Calculated properties

- AgBa2CuF2S2 (P-4m2): DFT (r2SCAN) density 5.65 g/cm³